Calculated properties

Crystal & Method & Remark & Electron barrier [eV] & Hole barrier [eV] \\
\hline
interface between Er$_3$Si$_5$ and Si(111), with Au segregation & r²SCAN with HSE06 band edges & this method failed its lab check; 4f levels left out & 0.19 & 0.93 \\